Simulation summary

HfO2 (P42/nmc), -1.2% biaxial strain in the (001) plane
functional: SCAN
calculated band gap: 5.22 eV
lab value: unstrained HfO2 (phase not stated): band gap = 5.8 eV (approximate value)

PtAg$_{5}$ (P$\bar{6}$m2)
functional: SCAN
calculated band gap: 0.00 eV

Na$_{2}$BrCl (P4/nmm), superlattice, 4/4 stacking
functional: SCAN0
calculated band gap: 6.79 eV

Sn$_{2}$TiS$_{2}$Se$_{4}$ (P$\bar{3}$m1)
functional: HSE06+D3(BJ)
calculated band gap: 0.76 eV

Y$_{2}$In$_{2}$S (R$\bar{3}$m)
functional: PBEsol+SOC
calculated band gap: 0.00 eV

NbMo5 (Cmmm), on the lattice of VMo5
functional: r²SCAN+SOC
calculated band gap: 0.00 eV

LaYSc$_{2}$Ge$_{2}$O$_{10}$ (C2)
functional: HSE
calculated band gap: 5.53 eV

TiMo3Si2C6 (P3m1), -0.75% uniaxial strain along [0001]
functional: r²SCAN
calculated band gap: 0.00 eV

CaZrN$_{2}$ (R$\bar{3}$m)
functional: r²SCAN
calculated band gap: 0.83 eV

PtAu (R$\bar{3}$m), same cell size and shape as PtPd
functional: HSE
calculated band gap: 0.00 eV
lab value: unstrained Au0.5Pt0.5 (alloy): band gap = 0 eV (metallic, no gap)

Cu$_{2}$Ga$_{2}$Te$_{3}$S (C2)
functional: HSE12s
calculated band gap: 1.65 eV

MgGaAsO (Pca2$_{1}$)
functional: DD-r²SCANH
calculated band gap: 2.14 eV

Ti$_{5}$SnIn$_{2}$O$_{2}$ (I4/mmm)
functional: HISS
calculated band gap: 0.00 eV

K$_{2}$Mg$_{2}$PBi (P4mm)
functional: HSE
calculated band gap: 1.34 eV

TiTaNbIr (F$\bar{4}$3m), ε$_{biax}$ = -1.5% in the (001) plane
functional: WC
calculated band gap: 0.00 eV

Be$_{2}$CdHgSe$_{4}$ (I$\bar{4}$)
functional: r²SCAN0
calculated band gap: 3.17 eV

RbKCaH$_{4}$ (I4mm), strained +3.6% in shear between [001] and [100]
functional: HSE
calculated band gap: 4.41 eV

IrCuPt$_{4}$ (I422), same cell size and shape as IrCuAl$_{4}$
functional: HSE
calculated band gap: 0.00 eV

GaBP$_{2}$ (P$\bar{4}$m2), +0.8% axial strain in the [100] direction
functional: DFT-LDA
remark: doubtful: the gap is so narrow that the bands may be crossed or inverted
calculated band gap: 0.14 eV

AlNbO$_{4}$ (Pnc2)
functional: AK13
calculated band gap: 3.41 eV

Ba$_{2}$AgAs (R$\bar{3}$m)
functional: DD-RSH-CAM
calculated band gap: 1.17 eV

HfZrS$_{4}$ (P$\bar{3}$m1), +2.25% (0001) biaxial strain, out-of-plane dimension fixed
functional: HSE06+D3(BJ)
calculated band gap: 1.84 eV

Al$_{4}$P$_{2}$AsSb (Amm2), ε$_{biax}$ = -1.5% in the (001) plane
functional: HSE
calculated band gap: 0.86 eV

Mn$_{2}$CoIn (F$\bar{4}$3m)
functional: PBEsol+SOC
remark: not the ground state
calculated band gap: 0.00 eV